Task: estimate the r2SCAN+D4 result for Al2S2IBr [P1, no. 1].
Answer: theoretical band gap 2.33 eV

Q: What does r2SCAN give for V3Zn [Cmmm, no. 65]?
A: The resistivity at 300 K is 27.7 μΩ cm.

Q: What does PET-OMAD-S (machine-learned potential) give for InGa2Al2Sb5 [I-4m2, no. 119]?
A: The elastic constant C44 is 33.34 GPa, the Poisson's ratio (Hill average) is 0.273, the Vickers hardness (empirical estimate) is 3.840 GPa, the longitudinal speed of sound in a polycrystal is 3.999 km/s, the transverse speed of sound in a polycrystal is 2.236 km/s and the elastic Debye temperature is 238.7 K.

Task: estimate the HSE06 result for KNaCu2Se2 [P-3m1, no. 164] (-1% equibiaxial strain in (0001)).
Answer: theoretical band gap 1.22 eV

Task: estimate the PBEsol result for Ge5C [P-6m2, no. 187] (using the Si5C cell parameters) (remark: without LO-TO splitting).
Answer: top optical phonon 692 cm⁻¹

Q: What does LDA give for Ba2ZnO3 [Immm, no. 71]?
A: The lowest optical phonon at the zone centre (negative if imaginary) is -73.36 cm⁻¹.

Q: What does PBEsol give for Zr2W2C3 [Imm2, no. 44]?
A: The resistivity at 300 K is 53.9 μΩ cm.

Q: What does PBEsol give for Hf2TaC3 [I4/mmm, no. 139]?
A: The density of states within about 0.2 eV of the Fermi level is 0.217 states/eV per atom, the shear modulus (Hill average) is 218.0 GPa, the Young's modulus (Hill average) is 519.3 GPa, the elastic constant C11 is 555.7 GPa, the elastic constant C12 is 170.8 GPa and the elastic constant C13 is 108.5 GPa.